Simulation summary

Compound & Symmetry & Case & Functional & Remark & Result \\
\hline
Pd2CuAl & I4/mmm & - & PBEsol & - & lowest zone-center optical phonon frequency (negative if imaginary) 120.8 cm⁻¹ \\
ZnCuP2O7 & P1 & - & r2SCAN & - & B_0 105 GPa \\
tetragonal GaIn₂As₃ & I4̄m2 & - & PBEsol & - & average volume per atom 26.3 Å^3/atom \\
rhombohedral AuAg₃TeSe & R3 & +0.8% equibiaxial strain in (0001) & PET-MAD-S 1.6 (machine-learned potential) & without LO-TO splitting & highest Γ-point phonon frequency 196 cm⁻¹ \\
trigonal Sn₂PtS₅Se & P3m1 & - & BEEF-vdW & doubtful: it relaxed to a cell whose proportions differ from the given one's by over 8% & enthalpy of formation -0.41 eV/atom \\
orthorhombic AgCuBa₂Ge₆ & Amm2 & - & HSE06 & - & average volume per atom 22.2 Å^3/atom \\
monoclinic InNaTe₂ & C2 & - & PBEsol & - & B_0 25 GPa \\
trigonal Ga₄P₂AsSb & P3m1 & - & M06-2X & - & calculated E_g 2.77 eV \\
tetragonal GaCd₂LiSe₄ & I4̄ & - & LDA & doubtful: it includes the strain energy of another functional's geometry & enthalpy of formation -0.70 eV/atom \\
trigonal IrPbRbH₆ & P3m1 & - & PBEsol & - & B_0 19 GPa \\
trigonal Al₃PAsSb & P3m1 & +1.6% equibiaxial strain in (112̄0) & r2SCAN & - & lowest zone-center optical phonon frequency (negative if imaginary) 60.32 cm⁻¹; average κ_L at room temperature 34.92 W m⁻¹ K⁻¹; κ_L (⊥ c, 300 K) 40.69 W m⁻¹ K⁻¹; κ_L,c(300 K) 23.38 W m⁻¹ K⁻¹; average lattice thermal conductivity of the isotopically pure crystal at room temperature 35.64 W m⁻¹ K⁻¹ \\
Ba2SrMg & P4/mmm & - & r2SCAN & - & enthalpy of formation -0.03 eV/atom \\
trigonal Si₇Ge₉ & P3m1 & uniaxial [0001] strain of +1.6% & HSE06 & - & calculated E_g^dir 1.038 eV; energy relative to the unstrained structure 3.249 meV per atom; σ (uniaxial, tension positive) 2.985 GPa \\
cubic Ni₃Au & Pm3̄m & - & HISS & - & calculated E_g 0.00 eV \\
orthorhombic Zn₃Pd₃Mg₅Y & Imm2 & - & SOGGA & - & enthalpy of formation -0.38 eV/atom \\
monoclinic Hg₃MgS₄ & C2/m & - & SevenNet-l3i5 (machine-learned potential) & - & enthalpy of formation -0.33 eV/atom \\
tetragonal SnCuHf₂ & P4/mmm & - & optPBE-vdW & - & average volume per atom 19.5 Å^3/atom \\
orthorhombic Nb₂TaSi₆ & C222 & - & MACE-MPA-0 (machine-learned potential) & - & lowest zone-center optical phonon frequency (negative if imaginary) 132.3 cm⁻¹ \\
rhombohedral Ta₂BaAs₂O₁₁ & R3̄m & - & MS0 & - & average volume per atom 15.7 Å^3/atom \\
tetragonal LiNa₃Te₂ & P4̄m2 & - & BEEF-vdW & - & average volume per atom 30.7 Å^3/atom \\
tetragonal Hf₄InN₄ & I4/m & - & PET-OMat-S (machine-learned potential) & without LO-TO splitting & highest Γ-point phonon frequency 535 cm⁻¹ \\
monoclinic Sr₄BaN₂S₂ & C2/m & - & PBEsol0 & - & calculated E_g^dir 2.465 eV \\
trigonal ZnHgMg₂Te₄ & P3m1 & - & r2SCAN & - & average volume per atom 32.9 Å^3/atom \\
monoclinic Mo₃Nb₅C₄ & Cm & - & PET-MAD-S 1.6 (machine-learned potential) & - & B_0 226 GPa \\